Computed values

MgPdAgAu (F-43m) was studied in r²SCAN, where its cell volume per atom equals 17 A^3/atom.
Ta3SnB2 (P6_3/mmc) was studied in r²SCAN, where its cell volume per atom equals 15 A^3/atom.
CaMgSe2 (R-3m) was studied in r²SCAN, where its cell volume per atom equals 23 A^3/atom.
Au4Zn2Ga (Cmcm) was studied in r²SCAN, where its cell volume per atom equals 17 A^3/atom.
Within r²SCAN, Pd3Cu (Pm-3m) is found to have a cell volume per atom of 14 A^3/atom.
InSn4 (Immm) was studied in r²SCAN, where its cell volume per atom equals 27 A^3/atom.
NaBeN (Cmce) was studied in r²SCAN, where its cell volume per atom equals 11 A^3/atom.
Within r²SCAN, VPd15Sn4 (P4/mmm) is found to have a cell volume per atom of 16 A^3/atom.
K3Ca2NpSe6 (C2/m) was studied in r2SCAN+rVV10, where its cell volume per atom equals 29 A^3/atom.
MgNb2Co2 (P4/mbm) was studied in r²SCAN, where its cell volume per atom equals 15 A^3/atom.
AlHf4N2S (P-6m2) was studied in r²SCAN, where its cell volume per atom equals 15 A^3/atom.
Cs3Ce2AcTe6 (C2/m) was studied in r2SCAN+rVV10, where its cell volume per atom equals 43 A^3/atom.
Within r²SCAN, CaPtP (I4_1md) is found to have a cell volume per atom of 20 A^3/atom.
RbKHI3 (Cmcm) was studied in r2SCAN+rVV10, where its cell volume per atom equals 41 A^3/atom.
RbIrOsO6 (Imma) was studied in r²SCAN, where its cell volume per atom equals 14 A^3/atom.
AgH2I3 (P-1) was studied in r2SCAN+rVV10, where its cell volume per atom equals 29 A^3/atom.
Ti5Ga6 (Immm) was studied in r²SCAN, where its cell volume per atom equals 16 A^3/atom.
Sc3MgZn8 (P3m1) was studied in r²SCAN, where its cell volume per atom equals 16 A^3/atom.
Within r²SCAN, ErFe2Ge2 (I4/mmm) is found to have a cell volume per atom of 16 A^3/atom.
Within r²SCAN, Rb2CmNb2O7 (Cmcm) is found to have a cell volume per atom of 15 A^3/atom.
La4CoRu (P21/c) was studied in r²SCAN, where its cell volume per atom equals 31 A^3/atom.
Within r2SCAN+rVV10, LiTl2GeCl5 (Cmc2_1) is found to have a cell volume per atom of 26 A^3/atom.
Within r²SCAN, Ca2Pd4GaSn3 (P-4m2) is found to have a cell volume per atom of 21 A^3/atom.
Within r²SCAN, Sr5Si2N6 (C2/m) is found to have a cell volume per atom of 17 A^3/atom.
Ag2Ga4Al3 (C2/m) was studied in r²SCAN, where its cell volume per atom equals 18 A^3/atom.
NbAl (Cmmm) was studied in r²SCAN, where its cell volume per atom equals 17 A^3/atom.
Hf2FeAl3 (P6_3/mmc) was studied in r²SCAN, where its cell volume per atom equals 16 A^3/atom.
C22H14Br2F4N6O2Zn (C2) was studied in r2SCAN+rVV10, where its cell volume per atom equals 11 A^3/atom.
Ho2Au2In (P4/mbm) was studied in r²SCAN, where its cell volume per atom equals 23 A^3/atom.
Within r²SCAN, ScHf2Pd4Ge4 (Immm) is found to have a cell volume per atom of 17 A^3/atom.
Within r²SCAN, ZrAlSb2 (Amm2) is found to have a cell volume per atom of 23 A^3/atom.
Within r2SCAN+rVV10, HfBr2Cl6 (C2/c) is found to have a cell volume per atom of 29 A^3/atom.